crystal & system & theory & Co–OH bond length [Å] & shortest Co–O(aqua) bond length [Å] & longest Co–O(aqua) distance [Å] \\
\hline
[Co(OH)$_{3}$(H$_{2}$O)$_{3}$] in water & singlet with an octahedral ligand arrangement & B3LYP-D4/C-PCM with no outer waters & 1.857 & 2.014 & 2.021 \\
[Co(OH)$_{2}$(H$_{2}$O)$_{4}$]+ in water & singlet with an octahedral ligand arrangement & B3LYP-D4/C-PCM with no outer waters & 1.843 & 1.939 & 2.000 \\